Computed values

crystal	symmetry	theory	lowest optical phonon frequency at Γ (imaginary shown as negative) [cm-1]	EPC constant λ	electronic mean free path ℓ at room temperature [nm]
BaZnInGa2	Imm2	PBEsol	67.91	0.457	8.428